DFT-LDA predicts that a (11-20)-oriented surface of InBAs2 (R3m, No. 160) (7.6 Å thick film) (remark: doubtful: it includes the strain energy of another functional's geometry) has a surface energy of 0.35 J/m2.
revPBE+D3(BJ) gives a (111)-oriented surface of fluorite CdF2 (15.9 Å thick film) (remark: doubtful: it includes the strain energy of another functional's geometry) a surface energy of 0.52 J/m2.